Simulation summary

At the r²SCAN level, tetragonal W3As4 (space group I4/mmm) shows a volume of 16 Å³/atom. According to PET-OMat-S (machine-learned potential), tetragonal Cr2Tl (space group I4/mmm) (remark: without LO-TO splitting) has a highest zone-center phonon of 234 cm-1. At the PBEsol level, rhombohedral Sb2Al2PAs3 (space group R3m) (remark: without LO-TO splitting) shows a highest zone-center phonon of 370 cm-1. According to PBEsol, tetragonal Y2ZnNiB2N2 (space group P-4m2) has a bulk modulus of 177 GPa.